Calculated properties

Crystal; Space group; Method; Result
SrLaAgS3; P21/m; r2SCAN+rVV10; "mean phonon frequency (Ag) 82 cm-1; mean phonon frequency (Sr) 111 cm-1; mean phonon frequency (La) 112 cm-1; mean phonon frequency (S) 213 cm-1"
Mn3TeO6; R-3; r2SCAN+U; "mean phonon frequency (Mn) 190 cm-1; mean phonon frequency (Te) 257 cm-1; mean phonon frequency (O) 428 cm-1"
ZrRhAs; F-43m; r2SCAN; "mean phonon frequency (Zr) 188 cm-1; mean phonon frequency (Rh) 165 cm-1; mean phonon frequency (As) 178 cm-1"
NiSiF6; R-3; r2SCAN+U; "mean phonon frequency (Ni) 230 cm-1; mean phonon frequency (Si) 566 cm-1; mean phonon frequency (F) 375 cm-1"
Pt3O4; Pm-3n; r2SCAN; "mean phonon frequency 363 cm-1; Debye temperature of the mean phonon frequency 697 K; widest phonon gap 340 cm-1; zero point energy 67.5 meV/atom; isochoric specific heat at 298 K 0.201 J/(g K)"
Ni5O8; R-3m; r2SCAN+U; "mean phonon frequency (Ni) 319 cm-1; mean phonon frequency (O) 507 cm-1"
Au2S; Pn-3m; r2SCAN; "mean phonon frequency (Au) 75 cm-1; mean phonon frequency (S) 361 cm-1"
Ti2VO4; Fdd2; r2SCAN+U; "mean phonon frequency (Ti) 270 cm-1; mean phonon frequency (V) 277 cm-1; mean phonon frequency (O) 435 cm-1"
Sr3SnSe4; Pmm2; r2SCAN+rVV10; "mean phonon frequency (Sr) 117 cm-1; mean phonon frequency (Sn) 78 cm-1; mean phonon frequency (Se) 117 cm-1"
ScPtP; Pnma; r2SCAN; "mean phonon frequency (Sc) 224 cm-1; mean phonon frequency (Pt) 85 cm-1; mean phonon frequency (P) 298 cm-1"
Ca7IrN6; Ibam; r2SCAN; "mean phonon frequency (Ca) 215 cm-1; mean phonon frequency (Ir) 138 cm-1; mean phonon frequency (N) 396 cm-1"
Ca2N2F; C2/c; r2SCAN; "mean phonon frequency (Ca) 221 cm-1; mean phonon frequency (N) 497 cm-1; mean phonon frequency (F) 228 cm-1"
MgNb2O6; P21/c; r2SCAN; "mean phonon frequency (Mg) 328 cm-1; mean phonon frequency (Nb) 245 cm-1; mean phonon frequency (O) 451 cm-1"
Fe5Ni4; I4/mmm; r2SCAN; "mean phonon frequency (Fe) 213 cm-1; mean phonon frequency (Ni) 193 cm-1"
FePd5; Cmmm; r2SCAN; "mean phonon frequency (Fe) 156 cm-1; mean phonon frequency (Pd) 146 cm-1"
Ge2P2S6; P21/c; r2SCAN; "mean phonon frequency (Ge) 118 cm-1; mean phonon frequency (P) 402 cm-1; mean phonon frequency (S) 235 cm-1"